DFT results

(101) face of alpha-cristobalite SiO2 with 2.4 O-bound trimethylsilyl groups and 2.4 OH groups per square nanometre, C atom (bonded to H, O and 2 C) of intact adsorbed AlMe2(OiPr), coverage 0.61 per nm² / HSE06 ΔSCF on r2SCAN+rVV10 geometries (remark: not checked against measurements; one of several forms of this termination) / C 1s XPS chemical shift vs. C bonded to H, O and 2 C in gaseous dimethylaluminium isopropoxide -1.54 eV